DFT results

(101)-oriented alpha-cristobalite SiO$_2$ with 4.9 Q3 Si-OH surface sites per nm², band of the Si-O stretch of OH bonded to Si (mixed with the wag of CH2 bonded to C and Ru; motion of the slab's own bonds; the higher in wavenumber of 2 such; one mode per cell) at the reacting site after the step O-H* + Ru(EtCp)(dmpd) → O-Ru(dmpd)* + EtCpH (dmpd = 2,4-dimethylpentadienyl), cell area 1.6 nm² | rev-vdW-DF2 (remark: the product may have lower forms) | mean length of the stretching bonds: 1.635 Å